Simulation summary

crystal  symmetry  system  theory  density of states within about 0.4 eV of the Fermi level [states/eV per atom]
Al<sub>2</sub>C<sub>5</sub>Si<sub>2</sub>Zr<sub>2</sub>  R-3m  Ga<sub>Al</sub> defect, with 25% gallium  DFT-LDA  0.131